First-principles data

Q: What does rev-vdW-DF2 give for Si in place of one Ti atom 4.2 Å below the Si-terminated C49-TiSi2(021) surface (axes a < c < b) (remark: the real surface would probably be partly covered by its own adatoms)?
A: The Si z-coordinate relative to the top atoms of the clean slab (positive towards vacuum) is -3.80 Å, the Si displacement from the ideal lattice site is 0.55 Å, the distance between Si and its nearest Si neighbour is 2.39 Å, the q_Bader(Si) is 0.09 e and the maximum host-atom displacement is 0.18 Å.

Q: What does rev-vdW-DF2 give for substitutional Si at the Al site 4.2 Å below the Al/Ni-terminated NiAl(110) surface?
A: The Si z-coordinate relative to the top atoms of the clean slab (positive towards vacuum) is -4.18 Å, the Si displacement from the ideal lattice site is 0.02 Å, the minimum Si–Ni interatomic distance is 2.40 Å, the minimum Si–Al interatomic distance is 2.89 Å, the q_Bader(Si) is 0.22 e and the maximum host-atom displacement is 0.10 Å.

Q: What does rev-vdW-DF2 give for a single Si-on-Co antisite defect 4.3 Å under the CoSi(100) surface with Co/Si termination?
A: The Si z-coordinate relative to the top atoms of the clean slab (positive towards vacuum) is -4.31 Å, the Si displacement from the ideal lattice site is 0.04 Å, the distance between Si and its nearest Si neighbour is 2.46 Å, the minimum Si–Co interatomic distance is 2.50 Å, the q_Bader(Si) is 0.22 e and the maximum host-atom displacement is 0.21 Å.

Task: estimate the rev-vdW-DF2 result for the Si_Pt antisite 1.0 Å below the Si-terminated PtSi(011) surface (axes b < a < c, Si relaxes off the site).
Answer: Si z-coordinate relative to the top atoms of the clean slab (positive towards vacuum) -0.10 Å, Si displacement from the ideal lattice site 1.10 Å, minimum Si–Pt interatomic distance 2.43 Å, distance between Si and its nearest Si neighbour 2.51 Å, q_Bader(Si) 0.52 e and maximum host-atom displacement 0.49 Å